| Formula | Space group | Case | Theory | Remark | Result |
|---|---|---|---|---|---|
| SrAg2Al3 | P6/mmm | - | GGA-PBEsol | - | average DOS within approximately ±0.4 eV of the Fermi level 0.291 states/eV per atom |
| Mg2Cd2HgTe5 | Imm2 | - | MACE-MPA-0 (machine-learned potential) | without LO-TO splitting | highest phonon wavenumber at q = 0 (without LO–TO splitting) 233 cm^-1 |
| Ta3Au | P4/mmm, #123 | - | MS2 | - | average DOS within approximately ±0.2 eV of the Fermi level 0.883 states/eV per atom; ⟨vF⟩ 3.733 10⁵ m/s |
| BaSrF2 | R-3m | +1.5% biaxial strain in the (0001) plane | r²SCAN | - | average DOS within approximately ±0.2 eV of the Fermi level 0.235 states/eV per atom; strain energy 2.739 meV per atom; mean biaxial stress (tension positive) 1.017 GPa |
| Mg2Pb2SeTe3 | P-4m2 | - | r²SCAN | - | formation energy per atom -0.7 eV atom⁻¹ |
| Mg3ZnS3Te | Pm, #6 | - | r²SCAN | without LO-TO splitting | highest phonon wavenumber at q = 0 (without LO–TO splitting) 342 cm^-1 |
| NiCu4In | P6/mmm, #191 | - | HSE | - | computed energy gap 0.0 eV |
| Y3CoZn2 | P4/mmm, #123 | - | PBEsol+DMFT | - | largest lasting magnetic moment of any d shell in the paramagnetic regime 0.503 μB; max. d-shell μ_inst 1.510 μB; ratio of the quasiparticle effective mass to the band mass 1.478 |
| InCu2Sn4 | R-3m, #166 | -1% biaxial strain in the (11-20) plane | GGA-PBEsol | - | average DOS within approximately ±0.2 eV of the Fermi level 0.376 states/eV per atom; strain energy 1.094 meV per atom; mean biaxial stress (tension positive) -0.804 GPa |
| epsilon1-Cu3Ge | Pmmn | +3% biaxial strain in the (010) plane, other dimensions held | GGA-PBEsol | - | wavenumber of the lowest-lying optical phonon at the Brillouin zone centre (negative if imaginary) 88.66 cm^-1 |
| SbGa2Al2N5 | R3m | - | HSE | - | cell volume per atom 12 Å³/atom |
| Ga4NSbPAs | I-4, #82 | - | HSE | - | computed energy gap 0.7 eV |
| C2H3CuClN | P21/m, #11 | on the lattice of C2H3AuClN | r²SCAN+D3(BJ) | - | average nearest-neighbour interatomic distance 1.323 Å; mean first-shell distance ⟨R⟩ for the Cu site 1.797 Å |
| PdPbF6 | R-3, #148 | +2% biaxial strain in the (0001) plane | optB88-vdW | - | cell volume per atom 16 Å³/atom |
| HfNbVN3 | P312 | - | HISS | - | cell volume per atom 11 Å³/atom |
| PtCuAgZn | P4mm | - | PET-MAD-S 1.6 (machine-learned potential) | - | wavenumber of the lowest-lying optical phonon at the Brillouin zone centre (negative if imaginary) 94.25 cm^-1 |